a free-standing (011) film of 8 cation layers cut from polar orthorhombic (Pca21) ZrO2, polar axis c, 1×2 cell, with 3 × (OH⁻ added on the positive face and H⁺ added on the negative face) per 76 Å² cell | one-shot HSE06 on r²SCAN+rVV10 orbitals and geometries (remark: not checked against measurements; the bare film is only metastable; it may have no barrier to the lower form; sensitive to the arrangement of H; only metastable) | shift in bulk-based ionization potential from the bare-slab value (averaged over both surfaces) 0.42 eV
freestanding (001)-oriented tetragonal HfO2 (P42/nmc) thin film with a thickness of 2 cation layers, indexed on a 3.6 × 3.6 × 5.2 Å cell, with 2 H2O taken up on each face per 25 Å² cell | r²SCAN+rVV10 (remark: not checked against measurements; it may have no barrier to the lower form; the bare film was held to its symmetry; sensitive to the arrangement of H; only metastable) | shift in bulk-based ionization potential from the bare-slab value (averaged over both surfaces) -2.00 eV
a free-standing (101) film of 8 cation layers cut from polar orthorhombic (Pca21) Hf0.5Zr0.5O2, polar axis c, Hf and Zr in alternate planes, with 3 × (O replaced by NH) on each face per 37 Å² cell | r²SCAN+rVV10 (remark: not checked against measurements; the bare film is only metastable; it may have no barrier to the lower form; sensitive to the arrangement of H; only metastable) | shift in bulk-based ionization potential from the bare-slab value (averaged over both surfaces) -0.84 eV